Simulation summary

non-spin-polarized r2SCAN+rVV10//rev-vdW-DF2 in VASP predicts that breakdown of CCCHCCC already adsorbed on molybdenum (321) into CHCCC* and C2* (remark: the same calculation in rev-vdW-DF2 missed its lab check; these minima needn't be the lowest) has an activation barrier of the forward step, referenced to the local minimum just before the saddle point of 0.410 eV and an E_a,rev from the local minimum directly following the TS of 1.006 eV.